With HISS, we obtain for the PSr2 (11-20) surface in R-3m (11.1 Å slab) an E_vac − EF of 2.5 eV.
With r²SCAN, we obtain for Ca4Ga2In2N3P in I4mm an energy of mixing ΔE_mix (reference states: Ca2InGaN2 and Ca2InGaP2, both in space group P4mm) of 70.20 meV/atom.
Calculations on the Mg3Ni4Ti (1 1 0) surface in P4/mmm (4.2 Å slab) with r²SCAN yield a surface energy γ of 1.3 J/m^2.
With PBEsol, we obtain for TaNb3Ni4Si4 in Pm a longitudinal sound velocity vl (polycrystalline) of 6.584 km/s, a transverse wave speed cT in a polycrystalline solid of 3.521 km/s and a θD^el of 495.3 K.
With rVV10, we obtain for I6Mg2V in P-31m a net magnetic moment μ of 0.3 μB/atom.
Calculations on the (0001) surface of Ir2Rh in P-3m1 (13.2 Å film) with PET-OMAD-S (machine-learned potential) yield a surface energy γ of 2.6 J/m^2.
Calculations on a neutral selenium-site vacancy (site 2 of 2) in diyttrium triselenide in C2/m (30-atom host supercell) with r²SCAN yield a mean radial displacement of the defect's first coordination shell (positive outward) of 0.105 Å and a maximum displacement of a host atom from its unrelaxed position of 0.153 Å.
With r²SCAN, we obtain for the (11-20) surface of ZrIrAs in P-6m2 (4.3 Å film) an average nearest-neighbour interatomic distance of 2.594 Å, a geometric slab thickness excluding atomic radii of 2.638 Å and a closest atom–atom distance of 2.522 Å.
With r2SCAN+rVV10, we obtain for a neutral Li interstitial in TiSn2Pt2Se10 in P3m1 (45-atom cell) a maximum displacement of a host atom from its unrelaxed position of 0.189 Å.
Calculations on substitutional nitrogen on the selenium site (site 4 of 5) in a sheet of Pt4S3Se5 (20% N doping) with PBEsol (remark: doubtful) yield an E_vac − EF of 5.0 eV.
Calculations on the (100) surface of Mg2Cd3STe4 in Imm2 (6.7 Å film) with PBEsol+D3(BJ) yield a valence band maximum below the vacuum level of 5.5 eV.
With r²SCAN, we obtain for a neutral sodium-site vacancy (site 2 of 2) in CdCl6Na2Sn in R3 (40-atom host supercell) a mean radial displacement of the defect's first coordination shell (positive outward) of 0.109 Å and a maximum displacement of a host atom from its unrelaxed position of 0.200 Å.
With PET-OMAD-S (machine-learned potential), we obtain for Al substituting for Ga in MgPt5Ga in P4/mmm (1 in 4) a substitution energy E_sub of -0.6 eV.
Calculations on the Cs2F4V (1 0 0) surface in I4/mmm (8.5 Å slab) with r²SCAN (remark: not the ground state) yield a valence band maximum below the vacuum level of 1.4 eV.
With PBEsol, we obtain for HgGePAs in Cc a θD^el of 256.0 K.
Calculations on substitutional tin on the bismuth site in BiCa2O6Sc in P2_1/c (sublattice concentration 1/4) with LDA yield a theoretical maximum gap around the Fermi energy of 2.046 eV and a theoretical HOMO-LUMO energy gap ΔEHL of 0.000 eV.
Calculations on a neutral tin-site vacancy (4-fold site) in Ba2GeMg4Sn3 in P-4m2 (30-atom host supercell) with HSE06 yield an electronic DOS in a window of about ±0.4 eV centered on the Fermi energy of 0.222 states/eV per atom.
With HISS, we obtain for MnCo4Al3 in R-3m an electronic DOS in a window of about ±0.4 eV centered on the Fermi energy of 0.395 states/eV per atom, a spin polarization around the Fermi energy of -40.42 % and a highest spin magnetic moment among all atomic sites of 3.771 μB.
Calculations on substitutional tungsten on the antimony site in Cu3S4Sb in Pmn2_1 (sublattice concentration 1/4) with r²SCAN yield an electronic DOS in a window of about ±0.4 eV centered on the Fermi energy of 0.279 states/eV per atom.
Calculations on the Cu2Na2S4Zr (0 0 1) surface in C2/m (19.5 Å slab) with PBEsol yield a surface energy γ of 0.3 J/m^2.
With HSE06, we obtain for B6LuMgSc in P-6m2 a volume per atom of 10 Å³/atom.
With PBEsol+DMFT, we obtain for distrontium copper trioxide in Immm a largest long-lived d-shell local moment in the paramagnetic state of 0.131 μB and a maximum instantaneous local moment of a d shell of 0.758 μB.
With HSE06, we obtain for the (010) surface of AgGaS2 in Pna21 (4.0 Å film) an E_vac − E_CBM of 3.3 eV.
Calculations on the Br2ClInSr (0 1 0) surface in P2_1/m (14.1 Å slab) with PBEsol yield a theoretical direct band gap of 2.980 eV.
Calculations on the AlFe3Sc2 (10-10) surface in P6_3/mmc (4.3 Å slab) with HSE06 yield a theoretical band gap of 0.0 eV.
Calculations on S substituting for Sb (site 3 of 3) in In6AsSb5 in P-1 (1 in 10) with LDA (remark: doubtful: it includes the strain energy of another functional's geometry) yield a substitution energy E_sub of -1.2 eV.
Calculations on a neutral iridium antisite on the scandium site (next to 4 Ir, 4 Pd and 6 Sc) in IrPd3Sc4 in P4/mmm (32-atom simulation cell, with respect to the elemental phases) with PBEsol (remark: doubtful) yield an E_f of 2.2 eV.
With HSE06, we obtain for AlSb4SnZr10 in I422 a bulk elastic modulus of 120 GPa.
Calculations on the BiLu2O2 (1 0 1) surface in I4/mmm (7.2 Å slab) with HSEsol (remark: doubtful) yield an E_vac − EF of 2.9 eV.
With r²SCAN, we obtain for a neutral Ni-on-Al antisite (next to 6 Al, 4 Cu and 4 Ni) in CoNi2CuAl4 in P4mm (32-atom cell) a mean radial displacement of the defect's first coordination shell (positive outward) of -0.012 Å and a maximum displacement of a host atom from its unrelaxed position of 0.087 Å.
With PBEsol, we obtain for HfNbCN in P4mm a C33 of 620.0 GPa, a C44 of 133.9 GPa and a VRH Poisson's ratio of 0.245.
Calculations on substitutional barium on the potassium site in potassium trifluoroferrate(II) in Pm-3m (sublattice concentration 1/8) with r²SCAN yield a spin polarization around the Fermi energy of -99.90 %, a M_tot per cell of 31 μB and a highest spin magnetic moment among all atomic sites of 3.496 μB.